First-principles data

We ran r2SCAN on BiGa3In (space group #12) and found that its 5s-projected electron count per In site in the occupied bands is 1.4, its DOS-weighted average of E − EF over occupied In 5s states is -4.53 eV, its 5p-projected electron count per In site in the occupied bands is 1.5, its 4s-projected electron count per Ga site in the occupied bands is 1.2, its DOS-weighted average of E − EF over occupied Ga 4s states is -5.80 eV and its 4p-projected electron count per Ga site in the occupied bands is 1.9. We ran r2SCAN on Ag9Zr (space group #12) and found that its 4d-projected electron count per Zr site in the occupied bands is 3.2, its DOS-weighted average of E − EF over occupied Zr 4d states is -2.23 eV, its 4d-projected electron count per Ag site in the occupied bands is 9.8 and its DOS-weighted average of E − EF over occupied Ag 4d states is -4.90 eV.